Simulation summary

formula	space group	functional	plasma frequency [eV]	rms Fermi velocity [×10⁵ m/s]	resistivity times mean free path [×10⁻¹⁶ Ω m²]	lowest plasma frequency [eV]	highest plasma frequency [eV]	resistivity times mean free path along best axis [×10⁻¹⁶ Ω m²]
ScPdCu	I4mm	DFT-r2SCAN	4.66	4.76	11.5	4.60	4.69	10.8